Simulation summary

dissociation of adsorbed Al(CH3)Br into adsorbed Al(CH3) and Br on Mo(110)
functional: harmonic transition-state theory on rev-vdW-DF2
remark: this method missed its lab check on barriers; a bond is so stretched that an adsorbate may be little more than its pieces
base-10 logarithm of the forward reaction rate constant in s⁻¹ at 200 °C: 12.3
base-10 logarithm of the forward reaction rate constant in s⁻¹ at 300 °C: 12.3
base-10 logarithm of the forward reaction rate constant in s⁻¹ at 400 °C: 12.3

the reaction CH3CH* → CH3* + CH* on Al/Rh-terminated RhAl(110)
functional: harmonic transition-state theory on r²SCAN+rVV10//rev-vdW-DF2
remark: the same calculation in rev-vdW-DF2 missed its lab check on barriers
base-10 logarithm of the forward reaction rate constant in s⁻¹ at 200 °C: -1.6
base-10 logarithm of the forward reaction rate constant in s⁻¹ at 300 °C: 1.0
base-10 logarithm of the forward reaction rate constant in s⁻¹ at 400 °C: 2.8
common logarithm of the rate constant of the back reaction in s⁻¹ per site, at 300 °C and unit coverages: 2.5

the reaction Ir(EtCp)(cod)* → Ir(cod)* + (EtCp)* on Ir(111) precovered with 5.0 O per nm², 1.61 nm² cell, cod: 1,5-cyclooctadiene
functional: harmonic transition-state theory on r²SCAN+rVV10//rev-vdW-DF2
remark: the same calculation in rev-vdW-DF2 missed its lab check on clean surfaces' barriers; the saddle is mainly another motion than the bond's breaking; may be too fast, as any rise to the separated fragments isn't counted
base-10 logarithm of the forward reaction rate constant in s⁻¹ at 200 °C: 2.4
base-10 logarithm of the forward reaction rate constant in s⁻¹ at 300 °C: 4.3
base-10 logarithm of the forward reaction rate constant in s⁻¹ at 400 °C: 5.6

the reaction CoCl* + H* → Co* + HCl* on Co(0001)
functional: harmonic transition-state theory on optB88-vdW//rev-vdW-DF2
remark: the same calculation in rev-vdW-DF2 missed its lab check on barriers; probably too high; no saddle, and the path may rise further
log10 of the site-normalized forward rate constant in s⁻¹ at unit coverages, 200 °C: -5.3
log10 of the site-normalized forward rate constant in s⁻¹ at unit coverages, 300 °C: -1.7
log10 of the site-normalized forward rate constant in s⁻¹ at unit coverages, 400 °C: 0.8
common logarithm of the rate constant of the back reaction in s⁻¹ per site, at 300 °C and unit coverages: 11.6